Computed values

- monoclinic HfO2 in P21/c, Ba on Hf's site next to W on Hf's site, charge +1, spin 1/2, about C1 symmetry, nucleus: O with 3 Hf at 2.01 to 2.88 Å, 1 O at 2.03 Å and 1 Ba at 2.45 Å, 2.03 Å from the atom with the most spin: hybrid DFT (HSE06) (remark: a lower, rearranged state exists) ¹⁷O A_iso -66.9 MHz, ¹⁷O anisotropic hfi parameter (A∥ − a)/2 -70.3 MHz, electric quadrupole interaction constant eQV_zz/h of O-17 -5.84 MHz, η_Q 0.37, N↑ − N↓ in the atom's Voronoi cell 0.413 electrons, spin-up minus spin-down s occupation in the atom's PAW sphere 0.011 electrons